Simulation summary

At the r2SCAN+rVV10 level, a top Al atom (originally bonded to 6 F) carrying 3 Me2amd (the surface has 3 F fewer; Me2amd = N,N'-dimethylacetamidinate) on sixfold-coordinated site on the α-AlF3 (01-12) surface (1.92 nm² cell) (remark: a state may be metastable) shows a Bader partial charge on the aluminum atom of 2.54 e, a summed ligand Bader charge of -2.30 e, a Δz(Al), outward positive of 2.40 Å, a minimum Al-surface bond length of 1.90 Å and a no. of Al-surface bonds left of 1. According to DFT (r2SCAN), an Al dopant on a Mg site (AlMg) in ordered Mg0.5Zn0.5O (space group Pmc2_1, no. 26) (an ordered alloy) has a net atomic charge of Al from Bader analysis, defect charge state +1 of 2.56 e.